Computed values

RPBE run on Ni [Fm-3m], interstitial I (I_i), FM, other low-energy site, I-for-Ni kick-out, I bonded to 13 Ni, Ni sublattice locally displaced, 0.00 Å from the nearest undistorted Ni site finished: shortest I-Ni interatomic distance = 2.59 Å